First-principles data

W2C (tungsten hemicarbide) (P-31m), diffusion of interstitial nitrogen, in its stable configuration N displaces C and occupies its site, at the highest-energy transition state for 3D diffusion, N coordinated by 6 W and 1 C, host C off its regular sites
functional: r2SCAN meta-GGA
minimum N-W distance: 2.09 Å
minimum N-C distance: 2.67 Å
distance from N to the nearest occupied ideal W lattice site: 2.00 Å
separation between the nitrogen atom and the closest vacant carbon lattice site: 2.2 Å